DFT results

formula & system & method & net unpaired spin on all niobium atoms combined [electrons] & net unpaired spin on all oxygen atoms combined [electrons] & net unpaired spin on all scandium atoms combined [electrons] & net unpaired spin on all zirconium atoms combined [electrons] \\
\hline
baddeleyite (zirconia) & Nb_Zr–Sc_Zr pair, charge -1, spin 1/2, about C1 symmetry & r2SCAN on HSE06 geometries & 0.73 & 0.19 & 0.01 & 0.08 \\